Simulation summary

Q: What does r2SCAN give for protactinium cobalt silicide (PaCoSi) (No. 62)?
A: The calculated band gap is 0.0 eV.

Task: estimate the r2SCAN+rVV10 result for the (0001) surface of Zr2TeI2 (P63/mmc).
Answer: vacuum work function 3.4 eV